Simulation summary

Within r²SCAN, double perovskite NaLa2IrO6 is found to have a spin-orbit-corrected cohesive energy E_coh of 5.75 eV atom⁻¹.
La3WO6(BO3) in P63, hexagonal was studied in r²SCAN, where its spin-orbit-corrected cohesive energy E_coh equals 6.95 eV atom⁻¹.
Cu2PtCl6 in R-3 was studied in r2SCAN+rVV10, where its spin-orbit-corrected cohesive energy E_coh equals 3.11 eV atom⁻¹.
LaTa7O19 in P-6c2, hexagonal was studied in r²SCAN, where its spin-orbit-corrected cohesive energy E_coh equals 7.30 eV atom⁻¹.
sanmartinite (ZnWO4) was studied in r²SCAN, where its spin-orbit-corrected cohesive energy E_coh equals 5.54 eV atom⁻¹.